compound & system & functional & remark & result \\
\hline
BCl3 adsorbed on Si(100)-(2×1), with one OH and one H on each dimer, and every OH on the same side of the row & coverage 0.85 per nm², reacted: split into BOHCl2 (with OH from the surface, unbound) and Cl (on Si), 1 B-Cl bond opened & rev-vdW-DF2//r²SCAN+rVV10 & not checked against measurements; other products may be lower & energy of reactive adsorption from the gas phase, negative for exothermic adsorption -1.27 eV \\
isolated neutral B–S atom pair & head-on approach along the lowest potential curve found, at the stated c.m. energy & scalar-relativistic Hartree-Fock & not checked against measurements & closest-approach distance at 1000 eV 0.2838 Å; closest-approach distance at 3000 eV 0.1563 Å \\
surface reaction SiCl4_ads → SiCl3_ads + Cl_ads on CoSi(100), Co/Si termination & - & optB88-vdW//rev-vdW-DF2 & not checked against measurements & surface reaction energy ΔE, each adsorbate in its own cell -1.18 eV \\
cubic (B1) Al0.67Sc0.33N with 6.25% Zn on the cation sublattice and 2.08% compensating vacancies on the N sublattice & zero stress, one Al29Sc16Zn3N47 special quasirandom structure (SQS) & r²SCAN+rVV10 & - & Al effective coordination number 5.7; mean bond length around Al 2.063 Å; Sc effective coordination number 5.8; mean bond length around Sc 2.165 Å; Zn effective coordination number 5.1; mean bond length around Zn 2.128 Å \\
N on O's site in amorphous InGaZnO4 (cooled at 270 K/ps) & at an O site originally bonded to Zn at 1.87 Å, Zn at 1.98 Å, In at 2.08 Å, In at 2.22 Å & r²SCAN & a learned potential made the glass; not checked against measurements, and a related check on crystals missed; the RPA puts such levels lower in energy; one site in one model; includes a lasting rearrangement of the glass & transition level (+/-) below Ec 0.43 eV \\
hydrogenated amorphous silicon carbide (SiC:H) with 42% H (modelled as Si40C44H60) & reaction Si-Si + H2 → Si-H + H-Si of one molecule with one Si-Si bond, at one 2.49 Å bond picked for a low product, with the attacked Si bonded to 3 C and 1 Si, and the leaving Si to 1 H, 2 C and 1 Si at angles of 96°, 107° and 119° to the bond, in the product & r²SCAN+rVV10 & the glass is a bond-switching model & Bader charge on Si at the site of attack 2.68 e; Bader charge q(Si) of the leaving atom 2.72 e; net Bader charge on the reacting molecule's attacking H -0.68 e; Bader charge on the transferred H atom -0.67 e \\
the gas-phase reaction Ti(C5Me5)(OMe)3 + H2 → Ti(C5Me5)H(OMe)2 + MeOH & - & ωB97M-V//PBE0-D3(BJ) & not checked against measurements & enthalpy of activation, ΔH‡, at T = 298 K for a single step, with separated reactants as the zero of enthalpy 130.2 kJ mol⁻¹; activation Gibbs energy ΔG‡ at 298 K and 1 bar for a single step, with separated reactants as the zero of energy 169 kJ mol⁻¹; activation Gibbs energy ΔG‡ at 500 K and 1 bar for a single step, with separated reactants as the zero of energy 195 kJ mol⁻¹; activation Gibbs energy ΔG‡ at 700 K and 1 bar for a single step, with separated reactants as the zero of energy 222 kJ mol⁻¹ \\
gaseous In(Me-amd) & name: (N,N'-dimethylacetamidinato)indium & ωB97M-V without VV10//ωB97X-D3(BJ) & - & μ 2.01 D \\